{"compound": "SF6/Si(111):CH3, with each top-layer Si bonded to a single CH3", "system": "coverage 0.87 per nm², intact", "method": "RPBE-D3//r²SCAN+rVV10", "remark": "not checked against measurements", "E_slab+ads − E_slab − E_ads,free [eV]": -0.15}
{"compound": "H2O adsorbed on hydroxylated wurtzite ZnO(10-10), with 3.0 terminal OH, 3.0 bridging OH and 3.0 H2O per nm²", "system": "coverage 0.75 per nm², intact", "method": "RPA@PBEsol//r²SCAN+rVV10", "remark": "not checked against measurements", "E_slab+ads − E_slab − E_ads,free [eV]": -0.44}
{"compound": "cyclo[C(CH2CH3)(SiCl3)CHCHCHCH] adsorbed on Ni/Si-terminated NiSi(010) (axes b < a < c)", "method": "RPBE//rev-vdW-DF2", "remark": "the same calculation in rev-vdW-DF2 missed its lab check", "chemisorption or physisorption energy (negative if bound) [eV]": -0.43, "energy of formation from CH4(g), SiH4(g), HCl(g) and H2(g) [eV]": 5.77}
{"compound": "BCl3 adsorbed on amorphous HfO2 with 6.7 OH per nm²", "system": "coverage 0.84 per nm², intact", "method": "HSE06-D3//r²SCAN+rVV10", "remark": "not checked against measurements; one small patch, and a learned potential made the glass; a bond of the surface opens", "E_slab+ads − E_slab − E_ads,free [eV]": -2.41}
{"compound": "CoCp(CO)2 adsorbed on 4H-SiC(0001), with one OH on each top Si atom", "system": "coverage 1.02 per nm², intact", "method": "ωB97M-V//r²SCAN+rVV10", "remark": "not checked against measurements; an idealized termination", "E_slab+ads − E_slab − E_ads,free [eV]": -0.61}
{"compound": "HCl adsorbed on Ir(111) precovered with 6.8 Cl per nm²", "system": "1.03 nm² cell", "method": "r²SCAN+rVV10//rev-vdW-DF2", "remark": "the same calculation in rev-vdW-DF2 missed its lab check on clean surfaces; an adsorbed state may be short-lived", "chemisorption or physisorption energy (negative if bound) [eV]": -0.35}
{"compound": "SiMe3Cl adsorbed on AlN(0001), with NH2 on three in four of the top Al atoms and NH3 on the rest", "system": "coverage 1.00 per nm², intact", "method": "ωB97M-V//r²SCAN+rVV10", "remark": "not checked against measurements; the slab has an unscreened polarization field", "E_slab+ads − E_slab − E_ads,free [eV]": -0.46}
{"compound": "Si2H6 on hydroxylated rutile SnO2(110) (4.7 terminal OH, 4.7 bridging OH per nm²)", "system": "coverage 0.78 per nm², intact", "method": "ωB97M-V//r²SCAN+rVV10", "remark": "not checked against measurements; depends on the slab's thickness; at best metastable, as a reacted form is lower in r2SCAN+rVV10", "E_slab+ads − E_slab − E_ads,free [eV]": -0.44}